MgCdSn2O6 (space group R3) by PBEsol → direction-averaged hole mass m$_{h}$ (harmonic mean) 2.107 m_e